DFT results

ZrTi2Si in No. 63; DFT-r2SCAN; ε2^inter(0.5 eV) 44; ε2^inter(0.75 eV) 32; ε2^inter(1 eV) 30; ε2^inter(1.25 eV) 29; ε2^inter(1.5 eV) 31; ε2^inter(2 eV) 18
Sc8RuBi2 in Immm; DFT-r2SCAN; (ρλ)_max (worst transport axis) 50.1 ×10⁻¹⁶ Ω m²